DFT results

rMS-RPBEl run on CuAgAl2S3Te [Cm, no. 8] (remark: doubtful: it includes the strain energy of another functional's geometry) finished: ΔEf = -0.6 eV atom⁻¹